Calculated properties

Formula	Space group	Functional	Remark	Energy relative to the composition-weighted average of Zn5S4Te and Mg5S4Te in their I-4 forms [meV/atom]
MgZn4S4Te	P1	B3LYP	doubtful: it includes the strain energy of another functional's geometry	7.323
tetragonal Mg4ZnS4Te	I-4	B3LYP	doubtful: it includes the strain energy of another functional's geometry	17.81